First-principles data

ferroelectric orthorhombic HfO2, complex of a Ta substitutional on Hf and an Al substitutional on Hf, charge -1, spin 1/2, about C1 symmetry, nucleus: Hf with 7 O at 2.02 to 2.28 Å, 3.42 Å from the atom with the most spin by HSE06 (remark: hardly checked against measurements for such a metal; the electron may be partly the host's own; the isotropic part lacks core polarization) → principal ¹⁷⁷Hf hyperfine value (smallest in size) 12.3 MHz, principal ¹⁷⁷Hf hyperfine value (middle in size) 12.5 MHz, principal ¹⁷⁷Hf hyperfine value (largest in size) 13.4 MHz